Computed values

DFT-PBEsol run on Zr4AuAlN2 (P-6m2) finished: phonon-limited resistivity at 300 K = 51.4 μΩ cm
DFT-r2SCAN run on monoclinic Al6Pt (C2/m) finished: phonon-limited resistivity at 300 K = 10.2 μΩ cm
DFT-r2SCAN run on tetragonal InPt5P (P4/mmm), in the unit cell of Pt5AlP finished: phonon-limited resistivity at 300 K = 12.9 μΩ cm
DFT-r2SCAN run on tetragonal RhCaP (I4_1md) finished: phonon-limited resistivity at 300 K = 67.0 μΩ cm
DFT-PBEsol run on hexagonal Al3CoY3Si2 (P-62m) finished: phonon-limited resistivity at 300 K = 32.7 μΩ cm
DFT-r2SCAN run on tetragonal InCu5P (P4/mmm) finished: phonon-limited resistivity at 300 K = 10.1 μΩ cm
DFT-r2SCAN run on Mo4CuGa (I422) finished: phonon-limited resistivity at 300 K = 79.6 μΩ cm
DFT-r2SCAN run on IrCuAl2 (Fm-3m) finished: phonon-limited resistivity at 300 K = 11.7 μΩ cm